Computed values

amorphous Co83Nb17 | r2SCAN (remark: a learned potential made the glass) | density: 8.912 g/cm³ | mean coordination: 12.5 | mean bond length: 2.584 Å | formation energy: 0.0862 eV/atom
a-(Ti0.91Si0.09)O2 | r2SCAN+rVV10 (remark: a learned potential made the glass) | density: 3.774 g/cm³ | Young's modulus: 127 GPa | mean coordination of the cations: 5.50 | mean bond length: 1.915 Å | formation energy: -3.25 eV/atom